DFT results

[WC] tetragonal HfZrO₄ (P4/nmm) (remark: doubtful: it includes the strain energy of another functional's geometry): energy of formation = -3.62 eV/atom
[HSE06+D3(BJ)] triclinic C₁₂H₁₂Br₂Cl₂AgN₂ (P1̄): energy of formation = -0.10 eV/atom
[MACE-MPA-0+D3(BJ) (machine-learned potential)] orthorhombic Ca₃SiO (Imma): energy of formation = -1.63 eV/atom
[DFT (PBEsol)] rhombohedral AuSn (R3̄m): energy of formation = -0.15 eV/atom; vs experiment: AuSn (Δ, P63/mmc): formation enthalpy = -30.45 kJ/mol (273 K)
[PET-OMat-S (machine-learned potential)] trigonal Hf₂MoSe₂Te₄ (P3m1) (remark: doubtful: it includes the strain energy of another functional's geometry): energy of formation = -0.56 eV/atom
[DFT (PBEsol)] BeCu2PbSe4 (I-42m): energy of formation = -0.32 eV/atom
[vdW-DF3-opt2] half-Heusler ZrPtPb: energy of formation = -0.75 eV/atom
[DFT (r2SCAN)] cubic PuIn₃ (Pm3̄m): energy of formation = -0.42 eV/atom